Co<sub>2</sub>CaAs<sub>2</sub>, slab cut parallel to the (101) plane, thickness: approx. 7 Å, indexing: ordered cell by PBEsol => work function Φ 4.52 eV
Ga4TeSeS2, ultrathin sheet by vdW-DF (remark: doubtful) => electron affinity (EA) 3.82 eV